Relaxed structures from a DFT study of a free-standing (-111) film of 6 cation layers cut from monoclinic (P21/c) ZrO2; bare, doped with 2 Sm for Zr and 1 O vacancy per 44 Å² cell

They can include metastable forms, forms that only their symmetry keeps from distorting, and reference structures, such as a clean host or a free molecule. Many lattices were held, and may come from another functional. Learned potentials proposed many of the starting structures, and made any amorphous part.

A film (47 O, 2 Sm and 22 Zr atoms), relaxed in r2SCAN+rVV10:
71
Lattice="6.7597 0 0 3.2553 6.5656 0 0 0 32.1" pbc="T T F"
O 8.553 4.42 7.006
O 5.567 3.55 7.442
O 0.293 0.191 7.539
O 3.396 2.373 7.889
Zr 3.563 4.503 7.889
Zr 5.409 1.592 8.157
O 7.288 6.563 8.178
Zr 2.078 0.885 8.435
Zr 7.181 4.495 8.432
O 7.374 2.333 8.95
O 5.174 5.458 9.15
O 2.378 4.593 9.502
O 5.152 1.902 10.127
O 2.365 1.163 10.515
O 6.925 4.291 10.737
Zr 7.134 2.096 11.064
O 0.175 0.04 11.19
Zr 5.402 5.666 11.298
Zr 8.88 5.042 11.492
O 4.09 4.125 11.64
Zr 3.866 2.093 11.76
O 7.368 6.459 12.072
O 1.895 3.001 12.271
O 5.819 2.212 12.638
O 5.179 6.13 13.326
O 9.12 5.307 13.703
O 3.639 1.875 13.906
Zr 7.129 6.225 14.231
O 6.926 4.185 14.343
Zr 2.131 3.294 14.491
Zr 5.621 2.62 14.649
O 7.582 1.728 14.783
Zr 3.875 6.254 14.907
O 4.119 4.04 15.233
O 5.39 0.606 15.435
O 5.833 6.356 15.827
O 1.92 3.72 16.482
O 5.87 2.902 16.866
O 3.639 6.034 17.069
Zr 3.895 3.826 17.378
O 3.68 1.783 17.528
Zr 5.639 0.881 17.659
Zr 2.366 0.22 17.833
O 7.586 5.885 17.964
Zr 7.369 3.843 18.075
O 0.86 1.633 18.41
O 5.39 4.768 18.61
O 2.581 3.95 18.949
O 5.441 1.277 19.67
O 2.608 0.503 20.072
O 7.144 3.624 20.229
Zr 7.364 1.415 20.592
O 3.707 5.934 20.746
Zr 2.385 4.358 20.928
Zr 5.646 5.046 20.86
O 4.329 3.465 21.077
Zr 4.14 1.446 21.263
O 7.654 5.795 21.497
O 2.105 2.37 21.807
O 6.107 1.573 22.201
O 5.557 5.256 22.939
O 2.578 4.609 23.078
O 3.786 1.132 23.346
Zr 7.552 5.562 23.602
Zr 2.328 2.567 23.97
Sm 5.755 2.02 24.405
O 7.322 3.734 24.475
Sm 4.007 5.489 24.577
O 1.222 1.142 24.783
O 8.73 6.4 25.008
O 3.873 3.25 25.094

A film (47 O, 2 Sm and 22 Zr atoms), relaxed in r2SCAN+rVV10:
71
Lattice="6.7597 0 0 3.2553 6.5656 0 0 0 32.1" pbc="T T F"
O 8.563 4.426 7.007
O 5.576 3.556 7.442
O 0.302 0.197 7.541
O 3.406 2.379 7.891
Zr 3.573 4.508 7.892
O 4.042 0.003 8.181
Zr 5.419 1.598 8.158
Zr 2.087 0.891 8.436
Zr 7.19 4.501 8.432
O 7.382 2.339 8.951
O 5.182 5.464 9.151
O 2.387 4.597 9.505
O 5.16 1.91 10.128
O 2.372 1.169 10.516
O 6.933 4.296 10.738
Zr 7.142 2.101 11.065
O 0.182 0.045 11.188
Zr 5.409 5.671 11.3
Zr 8.886 5.049 11.494
O 4.097 4.131 11.645
Zr 3.875 2.098 11.761
O 7.374 6.465 12.072
O 1.902 3.006 12.272
O 5.827 2.213 12.639
O 5.185 6.142 13.327
O 9.125 5.316 13.703
O 3.646 1.88 13.907
Zr 7.135 6.232 14.233
O 6.932 4.19 14.336
Zr 2.137 3.3 14.487
Zr 5.628 2.625 14.65
O 7.59 1.736 14.79
Zr 3.88 6.261 14.909
O 4.125 4.048 15.227
O 5.397 0.613 15.439
O 5.84 6.352 15.83
O 1.925 3.738 16.476
O 5.873 2.914 16.864
O 3.644 6.042 17.071
Zr 3.9 3.835 17.37
O 3.684 1.789 17.507
Zr 5.642 0.89 17.667
Zr 2.369 0.236 17.834
O 7.595 5.895 17.98
Zr 7.374 3.849 18.067
O 0.859 1.645 18.402
O 5.393 4.777 18.611
O 2.59 3.936 18.942
O 5.433 1.317 19.681
O 2.623 0.517 20.054
O 7.142 3.637 20.216
Zr 7.383 1.433 20.594
O 3.689 5.946 20.666
Zr 5.631 5.069 20.819
Zr 2.376 4.363 20.912
O 4.349 3.494 21.123
Zr 4.158 1.462 21.283
O 7.598 5.779 21.51
O 2.152 2.382 21.742
O 6.166 1.586 22.231
O 5.421 5.451 22.935
O 2.581 4.729 23.038
O 3.9 1.118 23.388
Zr 7.49 5.581 23.616
Sm 2.328 2.578 24.088
Zr 3.924 5.523 24.363
Sm 5.78 1.993 24.47
O 7.167 3.79 24.453
O 1.134 0.869 24.886
O 8.795 6.281 24.998
O 4.124 3.652 25.093

A film (47 O, 2 Sm and 22 Zr atoms), relaxed in r2SCAN+rVV10:
71
Lattice="6.7597 0 0 3.2553 6.5656 0 0 0 32.1" pbc="T T F"
O 8.578 4.429 7.013
O 0.311 0.246 7.549
O 5.582 3.585 7.453
Zr 3.578 4.56 7.907
O 3.417 2.455 8.032
O 4.018 0.049 8.073
Zr 5.423 1.638 8.175
Zr 7.196 4.553 8.431
Zr 2.094 0.924 8.455
O 7.392 2.381 8.981
O 5.196 5.506 9.163
O 9.119 4.765 9.494
O 5.187 1.839 10.157
O 2.383 1.171 10.543
O 6.944 4.323 10.747
Zr 7.147 2.12 11.089
O 0.211 0.08 11.327
Zr 5.423 5.685 11.328
O 4.08 4.133 11.536
Zr 8.897 5.063 11.508
Zr 3.892 2.117 11.779
O 7.391 6.471 12.124
O 1.915 3.027 12.287
O 5.817 2.358 12.644
O 5.229 5.955 13.38
O 9.134 5.265 13.744
O 3.671 1.856 13.912
Zr 7.152 6.197 14.269
Zr 2.155 3.251 14.512
O 7.564 1.669 14.614
O 6.976 4.18 14.595
Zr 5.645 2.579 14.696
Zr 3.899 6.226 14.94
O 4.136 3.998 15.298
O 5.412 0.573 15.498
O 5.834 6.55 15.829
O 2.006 3.307 16.54
O 5.867 2.751 16.922
O 3.681 5.957 17.075
Zr 3.899 3.704 17.444
Zr 5.694 0.737 17.776
O 7.56 5.765 17.795
Zr 2.384 0.161 17.86
O 3.826 1.697 18.052
Zr 7.425 3.724 18.086
O 0.819 1.56 18.511
O 5.413 4.711 18.605
O 2.568 4.025 18.9
O 5.774 0.362 19.95
O 2.41 0.305 20.035
O 7.11 3.497 20.198
Zr 0.696 1.379 20.768
Zr 5.649 4.905 20.768
O 4.31 3.557 21.049
Sm 2.321 4.659 21.063
Sm 4.093 1.346 21.311
O 2.094 2.384 21.942
O 4.228 6.076 22.016
O 7.097 5.557 22.056
O 6.129 1.822 22.316
O 2.435 4.658 23.363
O 3.893 1.173 23.609
Zr 2.405 2.667 23.966
Zr 7.431 5.64 24.145
Zr 4.019 5.76 24.172
Zr 5.83 2.066 24.281
O 1.063 1.203 24.41
O 7.253 3.573 24.52
O 4.246 3.463 24.677
O 5.752 0.042 25.06
O 5.749 5.699 25.087

A film (47 O, 2 Sm and 22 Zr atoms), relaxed in r2SCAN+rVV10:
71
Lattice="6.7597 0 0 3.2553 6.5656 0 0 0 32" pbc="T T F"
O 8.595 4.441 7.005
O 5.596 3.604 7.448
O 0.327 0.271 7.54
Zr 3.592 4.584 7.901
O 4.025 0.072 8.04
O 3.433 2.484 8.052
Zr 5.437 1.657 8.17
Zr 2.109 0.946 8.448
Zr 7.211 4.578 8.421
O 7.407 2.404 8.98
O 5.212 5.529 9.155
O 9.127 4.822 9.481
O 5.206 1.831 10.153
O 2.398 1.181 10.539
O 6.961 4.345 10.734
Zr 7.162 2.137 11.084
Zr 5.439 5.699 11.321
O 0.232 0.101 11.361
O 4.087 4.148 11.492
Zr 8.912 5.079 11.502
Zr 3.904 2.137 11.773
O 7.405 6.484 12.135
O 1.93 3.045 12.276
O 5.824 2.417 12.626
O 5.254 5.911 13.384
O 9.146 5.254 13.742
O 3.688 1.869 13.897
Zr 7.167 6.197 14.275
Zr 2.171 3.249 14.525
O 7.568 1.674 14.553
Zr 5.657 2.59 14.678
O 6.999 4.191 14.664
Zr 3.92 6.233 14.92
O 4.151 3.999 15.316
O 5.441 0.583 15.459
O 2.578 0.071 15.813
O 2.04 3.226 16.551
O 5.831 2.698 16.914
O 3.704 5.933 17.053
Zr 3.925 3.705 17.464
O 7.573 5.764 17.613
Zr 5.726 0.711 17.727
Zr 2.395 0.119 17.857
Zr 7.417 3.739 18.062
O 3.862 1.701 18.321
O 0.845 1.548 18.481
O 5.478 4.711 18.512
O 2.519 4.117 18.837
O 5.641 0.316 19.832
O 2.552 0.161 20.074
O 7.185 3.629 20.273
O 4.404 3.439 20.525
Zr 4.106 1.437 20.7
Sm 7.422 1.389 20.889
Sm 2.407 4.568 21.009
Zr 5.738 4.856 21.022
O 4.066 5.887 21.838
O 2.579 2.25 21.937
O 7.373 5.84 22.048
O 5.435 1.722 22.192
O 5.593 4.304 23.213
O 0.788 1.296 23.441
O 2.568 4.409 23.46
Zr 4.047 5.88 23.858
Zr 2.373 2.44 24.013
Zr 7.412 5.393 24.047
Zr 5.803 2.297 24.065
O 2.601 0.003 24.65
O 5.697 0.095 24.65
O 7.438 3.421 24.881
O 4.077 2.519 24.995

A film (47 O, 2 Sm and 22 Zr atoms), relaxed in r2SCAN+rVV10:
71
Lattice="6.7597 0 0 3.2553 6.5656 0 0 0 32.1" pbc="T T F"
O 8.558 4.455 6.996
O 5.564 3.61 7.434
O 0.292 0.27 7.531
Zr 3.559 4.584 7.889
O 3.399 2.477 8.005
O 4.003 0.073 8.063
Zr 5.406 1.661 8.157
Zr 2.076 0.95 8.435
Zr 7.176 4.577 8.415
O 7.374 2.406 8.962
O 5.178 5.531 9.144
O 9.104 4.78 9.478
O 5.17 1.872 10.138
O 2.367 1.2 10.524
O 6.927 4.348 10.729
Zr 7.133 2.146 11.069
O 0.194 0.104 11.296
Zr 5.406 5.713 11.31
O 4.066 4.16 11.529
Zr 8.881 5.09 11.489
Zr 3.876 2.142 11.761
O 7.376 6.498 12.103
O 1.9 3.053 12.268
O 5.804 2.373 12.627
O 5.211 6.001 13.358
O 9.118 5.301 13.724
O 3.655 1.883 13.893
Zr 7.135 6.229 14.25
Zr 2.144 3.283 14.486
O 7.557 1.705 14.611
O 6.962 4.209 14.553
Zr 5.637 2.61 14.673
Zr 3.877 6.258 14.923
O 4.13 4.028 15.262
O 5.399 0.614 15.478
O 5.809 6.556 15.809
O 1.996 3.383 16.513
O 5.863 2.813 16.919
O 3.653 5.966 17.048
Zr 3.906 3.75 17.404
O 7.549 5.769 17.708
Zr 2.377 0.183 17.832
Zr 5.645 0.765 17.755
O 3.776 1.721 17.878
Zr 7.445 3.763 18.055
O 0.803 1.539 18.432
O 5.392 4.761 18.634
O 2.593 4.079 18.884
O 5.493 0.444 19.965
O 2.657 0.321 20.072
O 7.207 3.616 20.193
Zr 5.71 4.877 20.747
Sm 0.694 1.364 20.754
O 4.445 3.283 20.863
Sm 2.404 4.579 21.067
Zr 4.111 1.31 21.405
O 2.313 2.376 21.98
O 7.198 5.608 22.018
O 4.312 5.802 22.078
O 5.931 1.683 22.409
O 2.408 4.585 23.416
O 3.817 1.081 23.577
Zr 2.37 2.595 24.004
Zr 7.404 5.57 24.123
Zr 3.995 5.675 24.212
O 1.013 1.114 24.388
Zr 5.759 1.977 24.352
O 7.184 3.489 24.466
O 4.175 3.335 24.788
O 5.728 5.603 25.104
O 8.941 6.534 25.101

A film (47 O, 2 Sm and 22 Zr atoms), relaxed in r2SCAN+rVV10:
71
Lattice="6.7597 0 0 3.2553 6.5656 0 0 0 31.9" pbc="T T F"
O 8.582 4.389 6.979
O 5.586 3.546 7.421
O 0.316 0.208 7.514
Zr 3.582 4.522 7.872
O 4.02 0.01 8.037
O 3.421 2.417 7.999
Zr 5.426 1.597 8.142
Zr 2.097 0.887 8.423
Zr 7.2 4.515 8.398
O 7.395 2.342 8.95
O 5.199 5.467 9.13
O 2.363 4.732 9.459
O 5.19 1.794 10.124
O 2.386 1.129 10.511
O 6.948 4.285 10.712
Zr 7.15 2.079 11.056
O 0.215 0.039 11.303
Zr 5.425 5.643 11.293
O 4.081 4.092 11.496
Zr 8.9 5.02 11.476
Zr 3.893 2.077 11.749
O 7.393 6.429 12.097
O 1.918 2.985 12.252
O 5.818 2.328 12.606
O 5.234 5.901 13.352
O 9.137 5.216 13.712
O 3.674 1.815 13.879
Zr 7.154 6.152 14.241
Zr 2.158 3.207 14.49
O 7.563 1.625 14.571
O 6.978 4.139 14.583
Zr 5.647 2.537 14.657
Zr 3.91 6.179 14.904
O 4.141 3.954 15.274
O 5.42 0.524 15.453
O 5.834 6.536 15.804
O 2.01 3.258 16.512
O 5.842 2.68 16.879
O 3.691 5.9 17.047
Zr 3.9 3.655 17.431
Zr 5.713 0.69 17.707
O 7.558 5.726 17.709
Zr 2.379 0.066 17.852
Zr 7.395 3.699 18.05
O 3.858 1.651 18.21
O 0.853 1.555 18.456
O 5.415 4.637 18.551
O 2.541 3.963 18.869
O 5.834 0.295 19.801
O 2.334 0.163 20.024
O 7.091 3.535 20.188
Zr 0.692 1.372 20.68
Sm 4.104 1.445 20.88
O 4.259 3.616 21.034
Sm 9.068 4.658 20.987
Zr 5.694 4.885 21.002
O 7.34 5.923 21.822
O 2.078 2.283 21.889
O 4.048 6.082 22.001
O 6.124 1.878 22.099
O 5.855 4.447 23.222
O 3.993 1.38 23.34
O 8.873 4.492 23.404
Zr 7.336 5.968 23.832
Zr 2.366 2.502 23.95
Zr 5.696 2.431 23.972
Zr 3.974 5.511 23.99
O 2.249 0.126 24.633
O 5.907 0.205 24.569
O 4.021 3.51 24.806
O 7.415 2.621 24.921

A film (47 O, 2 Sm and 22 Zr atoms), relaxed in r2SCAN+rVV10:
71
Lattice="6.7597 0 0 3.2553 6.5656 0 0 0 32.1" pbc="T T F"
O 8.58 4.431 7.006
O 5.585 3.587 7.443
O 0.314 0.248 7.542
Zr 3.58 4.562 7.899
O 3.419 2.456 8.022
O 4.022 0.05 8.071
Zr 5.425 1.64 8.169
Zr 2.097 0.927 8.447
Zr 7.198 4.554 8.425
O 7.394 2.383 8.974
O 5.199 5.507 9.154
O 2.364 4.763 9.488
O 5.19 1.846 10.15
O 2.386 1.174 10.535
O 6.947 4.326 10.739
Zr 7.151 2.124 11.082
O 0.214 0.082 11.315
Zr 5.426 5.688 11.318
O 4.084 4.137 11.533
Zr 8.9 5.066 11.501
Zr 3.894 2.121 11.773
O 7.395 6.476 12.115
O 1.918 3.03 12.28
O 5.82 2.357 12.637
O 5.233 5.964 13.369
O 9.138 5.269 13.737
O 3.672 1.863 13.904
Zr 7.154 6.203 14.259
Zr 2.159 3.257 14.511
O 7.571 1.678 14.614
O 6.979 4.186 14.575
Zr 5.649 2.59 14.684
Zr 3.903 6.233 14.927
O 4.143 4 15.297
O 5.413 0.586 15.478
O 5.836 6.544 15.822
O 1.999 3.345 16.538
O 5.895 2.759 16.912
O 3.68 5.969 17.044
Zr 3.916 3.733 17.443
Zr 5.68 0.761 17.725
O 7.567 5.78 17.756
Zr 2.393 0.139 17.852
O 3.792 1.716 17.947
Zr 7.442 3.754 18.072
O 0.824 1.495 18.503
O 5.443 4.715 18.584
O 2.577 4.173 18.882
O 5.612 0.566 19.926
O 2.521 0.409 20.127
O 7.238 3.373 20.177
Zr 0.669 1.344 20.701
O 4.169 3.218 20.837
Sm 5.673 4.798 20.977
Sm 2.313 4.414 21.105
Zr 4.118 1.32 21.243
O 7.463 5.868 21.947
O 2.077 2.152 22.073
O 3.916 5.944 22.059
O 6.095 1.895 22.193
O 4.018 1.307 23.401
O 5.844 4.396 23.449
O 8.865 4.38 23.567
Zr 7.35 5.863 23.934
Zr 2.352 2.368 24.134
Zr 5.707 2.372 24.118
Zr 3.959 5.424 24.065
O 2.221 0.129 24.677
O 5.906 0.137 24.671
O 4.007 3.387 24.941
O 7.401 2.552 25.094

A film (47 O, 2 Sm and 22 Zr atoms), relaxed in r2SCAN+rVV10:
71
Lattice="6.7597 0 0 3.2553 6.5656 0 0 0 32.4" pbc="T T F"
O 8.592 4.284 6.982
O 5.569 3.492 7.412
O 0.329 0.146 7.496
Zr 3.577 4.481 7.883
O 7.232 6.528 7.898
Zr 5.419 1.533 8.114
O 3.433 2.391 8.149
Zr 2.102 0.821 8.425
Zr 7.188 4.475 8.383
O 7.384 2.289 8.924
O 5.208 5.419 9.154
O 9.085 4.836 9.43
O 5.219 1.557 10.105
O 2.369 1.05 10.524
O 6.948 4.215 10.678
Zr 7.139 2.003 11.021
Zr 5.41 5.535 11.349
O 4.031 3.987 11.387
Zr 8.878 4.996 11.458
O 3.53 6.531 11.451
Zr 3.921 1.971 11.721
O 7.309 6.334 12.14
O 1.888 2.962 12.257
O 5.818 2.294 12.502
O 5.292 5.388 13.515
O 9.104 5.192 13.633
O 3.611 1.708 13.835
Zr 2.154 3.138 14.335
Zr 7.174 6.097 14.354
O 0.897 1.568 14.659
Sm 5.595 2.723 14.718
Zr 3.84 6.129 14.977
O 7.395 4.175 15.28
O 5.396 0.475 15.496
O 3.661 3.946 15.526
O 5.756 6.262 15.879
O 5.68 2.799 17.021
O 3.584 5.987 17.135
O 3.388 1.89 17.459
Zr 3.962 3.861 17.638
Zr 5.596 0.862 17.739
Zr 2.307 0.265 17.908
Sm 7.356 3.853 18.058
O 7.509 6.048 18.079
O 0.77 1.538 18.51
O 5.358 4.823 18.754
O 2.628 3.975 19.082
O 5.351 1.407 19.738
O 2.555 0.552 20.135
O 7.128 3.65 20.396
Zr 7.33 1.455 20.656
O 3.606 5.989 20.775
Zr 5.606 5.071 20.943
Zr 2.305 4.442 21.138
Zr 4.071 1.453 21.347
O 4.284 3.517 21.265
O 7.547 5.84 21.684
O 2.095 2.366 21.906
O 6.053 1.62 22.287
O 5.329 5.54 22.921
O 2.528 4.654 23.265
O 3.839 1.216 23.479
Zr 2.372 2.658 23.982
Zr 7.286 5.623 23.989
O 7.169 3.551 24.218
Zr 5.799 1.953 24.257
O 1.052 1.179 24.541
Zr 4.144 5.609 24.535
O 4.156 3.363 24.878
O 8.902 6.56 24.979
O 5.914 5.691 25.418

A film (47 O, 2 Sm and 22 Zr atoms), relaxed in r2SCAN+rVV10:
71
Lattice="6.7597 0 0 3.2553 6.5656 0 0 0 32.3" pbc="T T F"
O 8.683 4.28 6.99
O 5.634 3.512 7.384
O 0.404 0.176 7.466
O 4.031 0.006 7.805
Zr 3.656 4.501 7.906
Zr 5.507 1.551 8.083
O 3.52 2.445 8.266
Zr 2.173 0.849 8.383
Zr 7.26 4.505 8.362
O 7.465 2.328 8.9
O 5.296 5.446 9.114
O 9.13 4.981 9.424
O 5.341 1.512 10.064
O 2.374 1.019 10.477
O 7.026 4.219 10.658
Zr 7.221 2.01 11.028
O 4.091 4.044 11.261
Zr 5.514 5.552 11.322
Zr 8.926 4.989 11.455
Zr 3.964 2.035 11.592
O 3.642 6.532 11.789
O 7.41 6.465 12.011
O 2 2.967 12.168
O 5.84 2.323 12.422
O 5.656 5.156 13.407
O 3.697 1.822 13.739
O 8.739 5.043 13.726
Zr 7.21 6.388 14.238
Zr 2.299 3.169 14.501
O 0.948 1.804 14.6
Sm 5.707 2.851 14.605
Sm 3.875 6.178 14.733
O 5.384 0.656 15.432
O 3.967 3.97 15.381
O 5.951 6.268 15.79
O 8.432 3.793 16.375
O 5.79 2.947 16.987
O 3.631 6.064 17.104
O 3.577 1.818 17.442
Zr 3.823 3.876 17.473
Zr 5.603 0.91 17.63
Zr 2.32 0.255 17.819
O 7.539 5.944 18.028
Zr 7.306 3.894 18.094
O 7.573 1.673 18.402
O 5.337 4.811 18.638
O 2.495 3.945 18.987
O 5.373 1.361 19.654
O 2.54 0.55 20.025
O 7.08 3.657 20.266
Zr 7.325 1.456 20.537
O 3.591 5.987 20.66
Zr 5.569 5.076 20.828
Zr 2.281 4.45 21.029
O 4.255 3.515 21.128
Zr 4.066 1.455 21.234
O 7.522 5.833 21.578
O 2.072 2.379 21.793
O 6.041 1.639 22.177
O 5.306 5.533 22.813
O 2.512 4.658 23.159
O 3.822 1.218 23.359
Zr 2.355 2.661 23.87
Zr 7.267 5.625 23.883
Zr 5.784 1.958 24.145
O 7.157 3.555 24.121
O 1.036 1.179 24.419
Zr 4.125 5.611 24.428
O 4.14 3.362 24.765
O 5.628 0 24.87
O 5.895 5.697 25.31

A film (47 O, 2 Sm and 22 Zr atoms), relaxed in r2SCAN+rVV10:
71
Lattice="6.7597 0 0 3.2553 6.5656 0 0 0 32.6" pbc="T T F"
O 8.646 4.378 6.978
O 5.623 3.585 7.408
O 0.379 0.244 7.497
O 4.03 0.059 7.896
Zr 3.629 4.573 7.881
Zr 5.473 1.63 8.116
O 3.486 2.487 8.148
Zr 2.154 0.918 8.423
Zr 7.242 4.571 8.38
O 7.437 2.386 8.925
O 5.26 5.515 9.148
O 9.137 4.927 9.425
O 5.271 1.663 10.108
O 2.427 1.143 10.522
O 6.999 4.315 10.673
Zr 7.187 2.101 11.024
Zr 5.461 5.638 11.334
O 0.319 0.066 11.425
O 4.09 4.088 11.372
Zr 8.935 5.088 11.455
Zr 3.977 2.08 11.721
O 7.366 6.42 12.142
O 1.946 3.053 12.236
O 5.873 2.408 12.522
O 5.298 5.543 13.51
O 9.21 5.267 13.625
O 3.653 1.814 13.814
Zr 2.17 3.224 14.315
Zr 7.215 6.183 14.323
O 0.927 1.648 14.668
Sm 5.625 2.767 14.758
Zr 3.916 6.211 14.976
O 7.336 4.264 15.067
O 5.467 0.522 15.455
O 3.642 3.935 15.613
O 5.828 6.479 15.882
O 5.786 3.034 17.167
O 3.76 5.949 17.17
O 3.431 1.867 17.691
Zr 3.883 3.844 17.707
Sm 5.57 0.789 17.804
Zr 2.298 0.213 17.954
O 7.333 5.714 18.007
Zr 7.127 3.8 18.528
O 0.843 1.662 18.701
O 5.238 4.739 19.009
O 2.391 4.07 19.105
O 5.353 1.3 20.02
O 2.518 0.465 20.319
O 7.035 3.608 20.578
Zr 7.288 1.369 20.83
O 3.549 5.929 21.004
Zr 5.511 5.051 21.161
Zr 2.25 4.381 21.313
O 4.182 3.46 21.373
Zr 4.038 1.385 21.528
O 7.483 5.759 21.889
O 2.024 2.325 22.078
O 6.013 1.61 22.499
O 5.26 5.458 23.137
O 2.473 4.594 23.436
O 3.784 1.156 23.667
Zr 2.313 2.598 24.161
Zr 7.228 5.564 24.192
O 7.124 3.497 24.445
Zr 5.75 1.895 24.455
O 0.997 1.115 24.721
Zr 4.079 5.542 24.752
O 4.087 3.308 25.072
O 8.846 6.492 25.18
O 5.853 5.64 25.622
